Calculated properties

Q: What does B2GP-PLYP-D3(BJ)//ωB97X-D3(BJ) give for the gas-phase dissociative ionization e⁻ + AlMe(iBu) → AlMe⁺ + iBu + 2 e⁻ (remark: not checked against measurements)?
A: The thermochemical threshold energy at 0 K is 9.38 eV.

Task: estimate the CCSD(T)//ωB97X-D3(BJ) result for the polar dissociation of an isolated HfF2Cl2 molecule to HfF2Cl⁺ and Cl⁻ by electron impact (remark: not checked against measurements).
Answer: thermochemical threshold energy at 0 K 9.69 eV

Task: estimate the ωB97M-V//ωB97X-D3(BJ) result for the gas-phase dissociative ionization e⁻ + RuHF3 → RuF3⁺ + H + 2 e⁻ (remark: not checked against measurements; a ground state's spin is unsure).
Answer: thermochemical threshold energy at 0 K 13.03 eV

Task: estimate the r2SCAN-D4//ωB97X-D3(BJ) result for the gas-phase dissociative ionization e⁻ + BMe2(NMe2) → BMe2⁺ + NMe2 + 2 e⁻ (remark: not checked against measurements).
Answer: thermochemical threshold energy at 0 K 10.98 eV